DFT results

Task: estimate the DFT (PBEsol) result for monoclinic scandium orthotantalate in P21, no. 4 ([100]–[010] shear strain: +3%) (remark: doubtful).
Answer: hole mass (harmonic mean over directions) 3.402 m_e

Task: estimate the DFT (LDA) result for TlCdCrCl6 in P312.
Answer: hole mass (harmonic mean over directions) 1.786 m_e, largest spin moment on one atom 2.628 μB, magnetocrystalline anisotropy (positive for an easy axis) -0.001 meV/atom, magnetocrystalline anisotropy per volume (positive for an easy axis) -0.006 MJ/m³ and orbital moment of the most magnetic element -0.033 μB

Task: estimate the DFT (PBEsol) result for tetragonal Al5NiTaTi in P4/mmm, no. 123.
Answer: net magnetic moment 0.12 μB/atom

Task: estimate the evGW@r2SCAN result for orthorhombic ordered Cd0.5Zn0.5Se0.875Te0.125 in Pmm2, no. 25 ([001]–[100] shear strain: +1.5%).
Answer: theoretical smallest direct gap 1.656 eV

Q: What does optB88-vdW give for RbAlSe2O8 in P-3m1 (remark: doubtful)?
A: The hole mass (harmonic mean over directions) is 2.596 m_e.

Task: estimate the r2SCAN+rVV10 result for rhombohedral Pb2Se3 in R-3c, no. 167 (-1% (0001) biaxial strain).
Answer: volume 30.2 Å³/atom

Task: estimate the DFT (r2SCAN) result for triclinic ordered LiBTe0.25S0.25Se1.5 in P1, no. 1.
Answer: formation energy -0.65 eV/atom

Q: What does HSE06+D3 give for trigonal Sn3TiSSe7 in P3m1, no. 156 (-0.75% (0001) biaxial strain)?
A: The volume is 25.0 Å³/atom.